Simulation summary

free film of θ (C2/m) Al2O3, with water at a chemical potential of -1.0 eV from a free molecule's energy at 0 K, from bulk and surface energies alone by PBEsol on r²SCAN+rVV10 geometries (remark: the same calculation in r2SCAN+rVV10 missed its lab check; rough under about 2 nm) -> thickness below which it is more stable than the α (corundum, R-3c) phase (at that phase's density) 0.53 nm